Computed values

isolated slab with 6 metal-atom layers built from bulk P21/c ZrO₂ in the (100) orientation, after adsorption of 1 NH₃ per 28 Å² on each of the two surfaces; one-shot HSE06 on r²SCAN+rVV10 orbitals and geometries (remark: not checked against measurements; sensitive to the arrangement of H); change in ionisation energy from the bare film (from the bulk band edge, mean of both faces): -1.94 eV
a free-standing (100) film of 6 cation layers cut from polar orthorhombic (Pca21) Hf0.5Zr0.5O2, polar axis c, Hf and Zr in alternate planes, with 2 × (O replaced by NH) on each face per 26 Å² cell; one-shot HSE06 on r²SCAN+rVV10 orbitals and geometries (remark: not checked against measurements; sensitive to the arrangement of H); change in ionisation energy from the bare film (from the bulk band edge, mean of both faces): -1.99 eV
a free-standing (110) film of 6 cation layers cut from tetragonal (P42/nmc) HfO2, indexed on a 3.6 × 3.6 × 5.2 Å cell, with 2 × (O replaced by NH) on each face per 26 Å² cell; HSE06 on r²SCAN+rVV10 geometries (remark: not checked against measurements; it may have no barrier to the lower form; the bare film was held to its symmetry; sensitive to the arrangement of H; only metastable); change in ionisation energy from the bare film (from the bulk band edge, mean of both faces): -1.78 eV